Calculated properties

We ran ωB97M-V//ωB97X-D3(BJ) on gaseous SiH(NH2)2 (name: diamidohydridosilicon) and found that its weight of Si-centered 3p orbitals in the relaxed anion's excess-electron orbital is 61 %, its weight of Si-centered 3s orbitals in the relaxed anion's excess-electron orbital is 22 %, its weight of H-centered 1s orbitals in the relaxed anion's excess-electron orbital is 9 % and its RMS radius of the excess-electron orbital in the relaxed anion is 1.8 Å.
When gaseous SiHFBr (name: bromofluorosilyl radical) is calculated with ωB97M-V//ωB97X-D3(BJ), the weight of Si-centered 3p orbitals in the relaxed anion's excess-electron orbital is 43 %, the weight of Si-centered 3s orbitals in the relaxed anion's excess-electron orbital is 25 %, the weight of Br-centered 4p orbitals in the relaxed anion's excess-electron orbital is 14 %, the weight of H-centered 1s orbitals in the relaxed anion's excess-electron orbital is 10 %, the weight of F-centered 2p orbitals in the relaxed anion's excess-electron orbital is 6 % and the RMS radius of the excess-electron orbital in the relaxed anion is 1.9 Å.
We ran ωB97M-V//ωB97X-D3(BJ) on gaseous SiH2(NHtBu) (name: (tert-butylamido)dihydridosilicon) and found that its weight of Si-centered 3p orbitals in the relaxed anion's excess-electron orbital is 70 %, its weight of Si-centered 3s orbitals in the relaxed anion's excess-electron orbital is 19 %, its weight of H-centered 1s orbitals in the relaxed anion's excess-electron orbital is 7 % and its RMS radius of the excess-electron orbital in the relaxed anion is 1.8 Å.
When gaseous SiPh(OMe)2 (name: dimethoxo(phenyl)silicon) is calculated with ωB97M-V//ωB97X-D3(BJ), the weight of Si-centered 3p orbitals in the relaxed anion's excess-electron orbital is 48 %, the weight of Si-centered 3s orbitals in the relaxed anion's excess-electron orbital is 24 %, the weight of C-centered 2p orbitals in the relaxed anion's excess-electron orbital is 11 %, the weight of O-centered 2p orbitals in the relaxed anion's excess-electron orbital is 8 % and the RMS radius of the excess-electron orbital in the relaxed anion is 1.9 Å.
We ran ωB97M-V//ωB97X-D3(BJ) on gaseous SiMe2Ph (name: dimethyl(phenyl)silicon) and found that its weight of Si-centered 3p orbitals in the relaxed anion's excess-electron orbital is 58 %, its weight of Si-centered 3s orbitals in the relaxed anion's excess-electron orbital is 18 %, its weight of C-centered 2p orbitals in the relaxed anion's excess-electron orbital is 12 %, its weight of H-centered 1s orbitals in the relaxed anion's excess-electron orbital is 6 % and its RMS radius of the excess-electron orbital in the relaxed anion is 2.1 Å.
We ran ωB97M-V//ωB97X-D3(BJ) on gaseous Si2 (name: disilicon) and found that its weight of Si-centered 3p orbitals in the relaxed anion's excess-electron orbital is 98 % and its RMS radius of the excess-electron orbital in the relaxed anion is 2.0 Å.
We ran ωB97M-V//ωB97X-D3(BJ) on gaseous SiH2(NCO) (name: dihydrido(isocyanato)silicon) and found that its weight of Si-centered 3p orbitals in the relaxed anion's excess-electron orbital is 62 %, its weight of Si-centered 3s orbitals in the relaxed anion's excess-electron orbital is 20 %, its weight of H-centered 1s orbitals in the relaxed anion's excess-electron orbital is 8 % and its RMS radius of the excess-electron orbital in the relaxed anion is 1.9 Å.
When gaseous SiCl2(NMe2) (name: dichloro(dimethylamido)silicon) is calculated with ωB97M-V//ωB97X-D3(BJ), the weight of Si-centered 3p orbitals in the relaxed anion's excess-electron orbital is 37 %, the weight of Si-centered 3s orbitals in the relaxed anion's excess-electron orbital is 30 %, the weight of Cl-centered 3p orbitals in the relaxed anion's excess-electron orbital is 23 % and the RMS radius of the excess-electron orbital in the relaxed anion is 1.9 Å.
We ran ωB97M-V//ωB97X-D3(BJ) on gaseous Si(SiCl3) (name: (trichlorosilyl)silicon) and found that its weight of Si-centered 3p orbitals in the relaxed anion's excess-electron orbital is 91 %, its weight of Cl-centered 3p orbitals in the relaxed anion's excess-electron orbital is 5 % and its RMS radius of the excess-electron orbital in the relaxed anion is 1.9 Å.
When gaseous SiHBr2 (name: dibromosilyl radical) is calculated with ωB97M-V//ωB97X-D3(BJ), the weight of Si-centered 3p orbitals in the relaxed anion's excess-electron orbital is 40 %, the weight of Br-centered 4p orbitals in the relaxed anion's excess-electron orbital is 27 %, the weight of Si-centered 3s orbitals in the relaxed anion's excess-electron orbital is 23 %, the weight of H-centered 1s orbitals in the relaxed anion's excess-electron orbital is 7 % and the RMS radius of the excess-electron orbital in the relaxed anion is 2.0 Å.
When gaseous SiPh (name: phenylsilicon) is calculated with ωB97M-V//ωB97X-D3(BJ), the weight of Si-centered 3p orbitals in the relaxed anion's excess-electron orbital is 79 %, the weight of C-centered 2p orbitals in the relaxed anion's excess-electron orbital is 20 % and the RMS radius of the excess-electron orbital in the relaxed anion is 2.4 Å.
We ran ωB97M-V//ωB97X-D3(BJ) on gaseous SiS (name: silicon monosulfide) and found that its weight of Si-centered 3p orbitals in the relaxed anion's excess-electron orbital is 75 %, its weight of S-centered 3p orbitals in the relaxed anion's excess-electron orbital is 21 %, its weight of the relaxed anion's excess-electron orbital outside the span of the occupied free-atom shells is 4 % and its RMS radius of the excess-electron orbital in the relaxed anion is 2.2 Å.